Simulation summary

Calculations on the (110) surface of Sc3Se2S2 (C2/m) (3.5 Å film) with r²SCAN yield a workfunction of 4.18 eV.
With r²SCAN, we obtain for the (100) surface of HgP2 (Pna2_1, no. 33) (t_film = 9.8 Å) a surface energy of 0.38 J m⁻².
Calculations on the (10-10) surface of CaPtSn (P-62m, no. 189) (t_film = 12.7 Å) with r²SCAN+SOC yield a density of states N(E) averaged over approximately EF ± 0.2 eV of 0.476 states/eV per atom.
With r²SCAN, we obtain for Cs2IrPdO6 (P-3m1, no. 164) (remark: not the ground state) a largest local magnetic moment (spin contribution) of 1.240 Bohr magnetons.
Calculations on Sr2CaAg2Al7 (C2/m, no. 12) with HSE06 yield a density of states N(E) averaged over approximately EF ± 0.4 eV of 0.344 states/eV per atom.
Calculations on Ge substituting for As (3-fold site) in Ca3Cu2Mn2As4 (P-3m1) (1 in 12) with r²SCAN yield a unit-cell parameter a of 4.170 Å, a c lattice constant of 15.07 Å, an average distance from the dopant site to its 3 nearest neighbors of 2.394 Å and a ΔV_atom/V_atom of 0.347 %.
Calculations on the (010) surface of Ba2ZnSn (P2_1/m, no. 11) (t_film = 12.0 Å) with r²SCAN yield a surface energy of 0.57 J m⁻².
Calculations on the (110) surface of Ba2MgBi2 (Cmc2_1, no. 36) (t_film = 9.6 Å) with LDA yield an ionization energy of 2.54 eV.
With PET-OMat-S (machine-learned potential), we obtain for SrIr (Pnma, no. 62) a volume of 28.4 Å³ per atom.
With mBEEF, we obtain for the (010) surface of Cr2CoC (Pnma, no. 62) (t_film = 9.7 Å) (remark: doubtful) a workfunction of 3.70 eV.
With HSE06, we obtain for the (111) surface of vacancy-ordered double perovskite Rb2HfCl6 (t_film = 11.7 Å) a surface energy of 0.05 J m⁻².
Calculations on Te substituting for Br in C2NH8Br (P21/m) (1 in 4) with evGW@r²SCAN yield a calculated energy separation between the highest filled and lowest empty states of 3.592 eV.